r2SCAN predicts that C on Al's site next to C on O's site in α-Al2O3 [R-3c] (charge -3, atom: Al with 6 O at 1.83 to 2.29 Å and 1 C at 2.06 Å, 2.1 Å from the defect) has a ground-state q_Bader(Al) of 2.50 e and a change in Al Bader charge relative to the perfect crystal of -0.01 e. r2SCAN gives Al diffusion by exchange with a vacancy in cubic niobium(IV) carbide [Fm3̄m] (on the C sublattice, in a pair with one C vacancy) an aluminum Bader net charge in the minimum-energy state of 0.42 e, a m_Al, lowest-energy state of 0.0 μ_B, a ground-state relaxation volume of 11.1 Å3, a minimum Al-Nb distance in the ground state of 2.44 Å and a minimum Al-C distance in the ground state of 3.17 Å. r2SCAN on r2SCAN+rVV10 geometries predicts that a surface Al atom (bonded to 6 Ni and 4 Al, and to W of the adsorbate; 0.1 Å above the adsorbate-free surface's top heavy atom) beside reacted W(CO)6 (split into C5O5W (on Al and Ni) and CO (on Ni)) on bare, unpassivated (110) NiAl (surface coverage 1.08 nm⁻²) (remark: other products may be lower) has a Bader atomic charge q(Al) in the electronic ground state of 1.55 e and a Bader atomic charge q(Al) in the core-hole final state, hole charge counted of -0.07 e. r2SCAN gives a Li substitutional on Zn complexed with an Al substitutional on Zn in wurtzite zinc(II) oxide (charge 0, atom: Al with 4 O at 1.76 to 1.80 Å, part of the defect) a ground-state q_Bader(Al) of 2.47 e. r2SCAN on r2SCAN+rVV10 geometries predicts that an Al atom (in AlCl2; bonded to 2 Cl, and to 2 O of the surface) of reacted AlCl3 (split into AlCl2 (on O) and Cl (on Mo)) on O-covered Mo(110) (0.50 ML, threefold sites, 2×1) (surface coverage 0.89 nm⁻²) (remark: other products may be lower) has a Bader atomic charge q(Al) in the electronic ground state of 2.43 e, a Bader atomic charge q(Al) in the core-hole final state, hole charge counted of 2.70 e and an extra electrons in the adsorbate's Bader volumes with the core hole relative to the ground state (overestimate of charge transfer) of 0.46. r2SCAN predicts that B on Al's site next to interstitial H in wurtzite AlN [P63mc] (charge +1) has a ⟨q_Bader⟩ over 2 Al atoms at 3.2 Å from the defect centre of 2.40 e and a ⟨q_Bader⟩ over 2 Al atoms at 3.4 Å from the defect centre of 2.40 e. r2SCAN+rVV10 gives one Al atom on free-standing monolayer 1H-MoTe2 with one Mo vacancy (where it lands) an atoms-in-molecules (AIM) charge on Al of 1.98 e, a μ_Al (Hirshfeld) of 0.04 μ_B, a total spin moment of the cell of 3 μ_B and a nearest-neighbour Al–Te distance of 2.77 Å. r2SCAN gives Al interstitial in a-Y₂Si₂O₇ (defect charge +1, ensemble average over cells) (remark: a learned potential made the glass; charge or spin leaves the guest in some cells; an electronic state is unsure) a Bader charge of Al at the migration saddle point of 2.57 e, a M_tot at the migration TS of 0 μ_B, a first-neighbor distance of Al at the saddle point for migration of 1.73 Å and a saddle-point strain energy of the amorphous network during migration of 9.80 eV. r2SCAN predicts that an Al atom (bonded to 1 O at 1.90 Å and 7 Ti at 2.73 to 3.10 Å; in the electrode's outer plane) in a stack of Ti₃AlC(001)/m-HfO₂(001)/Ti₃AlC(001) stack (remark: one small model of the interface; the stack's own moments are left out) has a net atomic charge of Al from Bader analysis of the ground state of -0.22 e. r2SCAN on r2SCAN+rVV10 geometries predicts that a surface Al atom (bonded to 6 Ru and 3 Al, and to F of the adsorbate; 0.1 Å above the adsorbate-free surface's top heavy atom) beside adsorbed atomic F on bare, unpassivated (110) RuAl (surface coverage 1.00 nm⁻²) has a Bader atomic charge q(Al) in the electronic ground state of 1.99 e and a Bader atomic charge q(Al) in the core-hole final state, hole charge counted of 0.83 e. r2SCAN on r2SCAN+rVV10 geometries gives a surface Al atom (bonded to 9 Al, and to Si of the adsorbate; 0.2 Å above the adsorbate-free surface's top heavy atom) beside reacted SiCl4 (split into Cl3Si (on Al) and Cl (on Al)) on clean Al(111) (surface coverage 0.91 nm⁻²) (remark: other products may be lower) a Bader atomic charge q(Al) in the electronic ground state of 0.55 e and a Bader atomic charge q(Al) in the core-hole final state, hole charge counted of -0.98 e. r2SCAN predicts that substitutional Al solute on the Ir site at a coherent (111) twin boundary in cubic iridium [Fm3̄m] has an aluminum Bader net charge at the nearest site to the fault plane of 2.31 e, a dNN(Al), site closest to fault plane of 2.707 Å, a Bader charge on Al in the bulk-like region far from the fault of 2.32 e, a dNN(Al) far from the fault of 2.703 Å and a ΔV_rel at a site remote from the fault plane of -0.7 Å3. r2SCAN on r2SCAN+rVV10 geometries gives an Al atom (in AlCl2; bonded to 2 Cl, and to 3 N of the surface) of the adsorbed product of the step N-H* + AlCl3 → N-AlCl2* + HCl on Si₃N₄(0001) (β phase, NH₂: 6.0 nm⁻², NH: 6.0 nm⁻²) (surface coverage 0.67 nm⁻²) (remark: the product may have lower forms) a Bader atomic charge q(Al) in the electronic ground state of 2.42 e, a Bader atomic charge q(Al) in the core-hole final state, hole charge counted of 2.60 e and an extra electrons in the adsorbate's Bader volumes with the core hole relative to the ground state (overestimate of charge transfer) of 0.50. r2SCAN on r2SCAN+rVV10 geometries predicts that an Al atom (bonded to 3 C, and to 3 Ru of the surface) of intact adsorbed AlMe3 on clean Ru(0001) (surface coverage 0.99 nm⁻²) (remark: at best metastable, as a reacted form is lower) has a Bader atomic charge q(Al) in the electronic ground state of 2.23 e, a Bader atomic charge q(Al) in the core-hole final state, hole charge counted of 1.76 e and an extra electrons in the adsorbate's Bader volumes with the core hole relative to the ground state (overestimate of charge transfer) of 1.16. r2SCAN predicts that an interstitial Al in p-OSG (SiCOH), CH3/Si = 2/3 (defect charge +1, ensemble average over cells) (remark: the glass is a bond-switching model) has a Bader charge of Al in the initial-state minimum before the hop of 2.42 e, a total magnetisation at the starting point of the migration path of 0 μ_B, a closest-atom distance from Al at the starting site for migration of 1.57 Å and a glass strain energy at the initial minimum of the migration path of 6.10 eV. r2SCAN gives Al interstitial in a-Sc₂O₃ (defect charge +3, ensemble average over cells) (remark: a learned potential made the glass) a Bader charge of Al in the initial-state minimum before the hop of 2.56 e, a total magnetisation at the starting point of the migration path of 0 μ_B, a closest-atom distance from Al at the starting site for migration of 1.75 Å and a glass strain energy at the initial minimum of the migration path of 5.23 eV.